{"formula": "Pt-Zn compound PtZn₃", "sg": "No. 194", "xc": "OFR2", "volume [Å³ per atom]": 13.8}
{"formula": "strontium copper oxide Sr₂CuO₄", "sg": "No. 139", "case": "pressurized to 16 GPa", "xc": "HSE06", "theoretical band gap [eV]": 0.00}